{"formula": "Au(111) on CaWO4(112) (scheelite structure)", "xc": "r2SCAN+rVV10", "equilibrium interface separation deq [Å]": 1.98}
{"formula": "wurtzite-structured ZnO(10−10)–Mo(110) interface", "xc": "r2SCAN+rVV10", "equilibrium interface separation deq [Å]": 2.03}
{"formula": "W(110) on LiCl(001) (rock salt structure)", "xc": "r2SCAN+rVV10", "equilibrium interface separation deq [Å]": 2.88}
{"formula": "bixbyite-structured Sc2O3(110)–In(101) interface", "xc": "r2SCAN+rVV10", "equilibrium interface separation deq [Å]": 2.31}